Simulation summary

compound & space group & method & remark & result \\
\hline
Nd2NiRuO6 & P21/c & r2SCAN & 4f moments left out & net moment 0.0 μB per atom \\
cubic EuLi$_2$Ge & No. 225 & r2SCAN & - & density 5.24 g/cm³; energy above competing phases 17 meV/atom; cohesive energy 2.76 eV/atom; states at Fermi level 0.19 per eV per atom \\
orthorhombic InNaCs$_2$P$_2$ & No. 72 & HSEsol & - & calculated least direct gap 2.04 eV; density 4.25 g/cm³; energy above competing phases -73 meV/atom \\
Cs2Ag2VS4 & Ibam & r²SCAN+rVV10 & - & volume 26 Å³ per atom \\
tetragonal Ge$_2$SiO$_6$ & No. 122 & PBE & - & volume 16 Å³ per atom \\
monoclinic Be$_8$Os$_3$B$_6$ & No. 8 & r2SCAN & - & density 8.57 g/cm³; cohesive energy 5.50 eV/atom; states at Fermi level 0.15 per eV per atom \\
perite (BiPbO$_2$Cl) & - & HSE06+D3 & - & energy of formation -1.3 eV per atom \\
tetragonal V$_2$Ta$_7$O$_9$ & No. 123 & PBE & - & energy of formation -2.0 eV per atom \\
orthorhombic ZnNiFe$_4$B$_4$ & No. 25 & r2SCAN & - & bulk modulus 213 GPa \\
Ni9O8F2 & C2/m & r²SCAN+U & - & calculated band gap 3.2 eV \\
monoclinic V6C5 & C2/m & PBE & - & shear modulus 176 GPa; Young's modulus 422 GPa \\
orthorhombic Gd$_3$LaO$_4$Br$_4$ & No. 38 & r²SCAN+D3 & - & largest atomic moment 6.85 μB; magnetisation 0.00 T; lead of parallel spins over the best other order -4 meV per magnetic atom \\